Computed values

antifluorite ORb2 was studied in r2SCAN+rVV10, where its magnetic moment per atom equals 0.0 μB per atom. Within r2SCAN+D4, AuBiO3 (space group P-1) is found to have a magnetic moment per atom of 0.0 μB per atom. Within GGA-PBEsol, K2Sn2O3 (space group R32) is found to have a magnetic moment per atom of 0.0 μB per atom. Ac2Ni2I (space group R-3m) was studied in GGA-PBE, where its magnetic moment per atom equals 0.0 μB per atom. Within r²SCAN, P2Ti (space group P4/nmm) is found to have a magnetic moment per atom of 0.0 μB per atom. Within r2SCAN+rVV10, CaSnS2 (space group P4/nmm) is found to have a magnetic moment per atom of 0.0 μB per atom. Ca3S4Sn (space group Pm-3m) was studied in r2SCAN+rVV10, where its magnetic moment per atom equals 0.0 μB per atom. Within HSE, KN3Si2 (space group Cc) is found to have a magnetic moment per atom of 0.0 μB per atom. Within r²SCAN, CaPt2Y (space group Fm-3m) is found to have a magnetic moment per atom of 0.0 μB per atom. LiMgZn3P3 (space group Cm) was studied in r2SCAN+rVV10, where its magnetic moment per atom equals 0.0 μB per atom. B3NiTiW2 (space group Cmc21) was studied in r2SCAN+rVV10, where its magnetic moment per atom equals 0.0 μB per atom. Within r2SCAN+rVV10, Cl6I2TaTl (space group P-1) is found to have a magnetic moment per atom of 0.0 μB per atom.